Computed values

Hg4STeSe2 (Cm)
functional: r2SCAN
ΔH_f: -0.2 eV/atom